SiCl2I2(ads) → SiClI2(ads) + Cl(ads) on Si-terminated CoSi2(111) by harmonic transition-state theory on RPBE//rev-vdW-DF2 (remark: the reactant is unbound in this method, so this means little) => lg(k_fwd/s⁻¹) at 200 °C 0.7, lg(k_fwd/s⁻¹) at 300 °C 2.9, lg(k_fwd/s⁻¹) at 400 °C 4.5
polar orthorhombic (Pca21) Hf0.5Zr0.5O2, ε_xx = ε_yy = +3% referred to the polar phase's (111) plane, this phase's own lowest-energy orientation, one SQS realization, Hf16Zr16O64 by r2SCAN+rVV10 => average Bader charge of Hf 2.74 e, average Bader charge of Zr 2.69 e, average Bader charge of O -1.36 e
slab model of the antipolar orthorhombic Pbca ZrO2 (211) surface (free-standing, 5 cation layers), indexed with a = 10.1 Å, b = 5.3 Å, c = 5.1 Å, coverage of 4 H2O per 91 Å² on each surface by one-shot HSE06 on r2SCAN+rVV10 orbitals and geometries (remark: not checked against measurements) => energy measured from the monoclinic (P21/c) bulk and a reservoir of free H2O at 0 K 153.1 meV per cation, bulk energy of the parent phase with respect to monoclinic P21/c bulk 54.5 meV per cation
V_O in amorphous Ga-Zn-O (Ga:Zn = 1:2 at. ratio), averaged over samples, Fermi level at E_C, chemical potential from ½O2 by r2SCAN (remark: a learned potential made the glass; not checked against measurements) => formation plus migration energy for long-range diffusion, from the lowest-energy site, charge state +2 4.27 eV
sphalerite-type Al0.75Sc0.25N with 6.25% Zn occupancy of the cation sites and a compensating vacancy fraction of 2.08% on the N sites, fully relaxed, single Al33Sc12Zn3N47 SQS by PBEsol (remark: not checked against measurements) => relative energy (wurtzite phase = 0) 88.7 meV per formula unit
the gas-phase reaction [GaH2(OH)]2 → 2 GaH2(OH) by a collision-limit estimate on CCSD(T)//PBE0-D3(BJ) (remark: not checked against measurements) => log10 k_∞ (s⁻¹), upper bound, 200 °C -1.0, log10 k_∞ (s⁻¹), upper bound, 300 °C 2.4, log10 k_∞ (s⁻¹), upper bound, 400 °C 4.8
aqueous oxidation of the Si-Si bond of SiH-Si at a corner of a ten-atom cage cut from silicon and capped with H, as on a (111) face (a cluster model of silicon) by H2O2, concerted oxidation with 3 additional explicit waters, etchant concentration 1 mol L⁻¹ by LC-ωPBE-D3(BJ)/SMD//B3LYP-D4 (remark: this method missed its lab check; the change with temperature is unreliable) => lg(k/s⁻¹) per bond from Eyring theory at 80 °C and c(etchant) = 1 mol/L -9.4
amorphous InGaZnO4 cooled from the melt at 270 K/ps, O atom (bonded to 1 In and 2 Ga; 3.18 Å from the defect) at an O vacancy (charge +2; the missing O was bonded to 1 In, 1 Ga and 2 Zn; nearest metals Ga at 2.2 Å, In at 2.4 Å, Zn at 2.7 Å, Zn at 2.9 Å and Ga at 3.3 Å) by r2SCAN (remark: not checked against measurements; a learned potential made the glass; without the cell's charged background, about 0.2 eV higher per unit of positive charge; with the core hole its sign may differ) => O 1s XPS binding energy shift (initial-state approximation) referenced to the mean of all O sites in the defect-free film 0.36 eV, initial-state contribution to the O 1s binding energy shift, referenced to the same atom with no defect present 0.36 eV
NiAl (CsCl prototype), Σ5 (310)[001] symmetric tilt grain boundary, interstitial C, most stable interstitial site, solute coverage of 1 atom per 0.78 nm² by r2SCAN (remark: not checked against measurements) => segregation energy from the NiAl lattice interior, interstitial reference site (negative = stable segregation) -2.00 eV
gas-phase dissociative electron attachment e⁻ + CuCp(py) → Cu(py) + Cp⁻, py: pyridine by PBE0-D3(BJ)//ωB97X-D3(BJ) (remark: not checked against measurements) => E_th (thermochemical, 0 K) 1.46 eV
F on O's site in amorphous In-Zn oxide (In:Zn = 2:1), at an O site originally bonded to Zn at 1.96 Å, Zn at 2.04 Å, In at 2.13 Å, In at 2.20 Å, Fermi level at the conduction band minimum, against ½F2 and ½O2 by HSE06 (relaxed in HSE06) (remark: a learned potential made the glass; not checked against measurements; one site in one model) => charged-state formation energy (q = +1) -1.20 eV
β-Ga2O3 (C2/m), Cr on Ga's site, on the Ga site with 6 O neighbours at a mean 2.00 Å, net spin 1 μB at charge +2 and 2 μB at charge +1, in a metastable form at charge +2 by r2SCAN (remark: may be a broken-symmetry spin state; one charge would lose its carrier to a band) => ΔQ in the one-dimensional configuration coordinate diagram (+2/+1) 1.53 amu^½ Å, largest atomic displacement between the +2 and +1 charge states 0.09 Å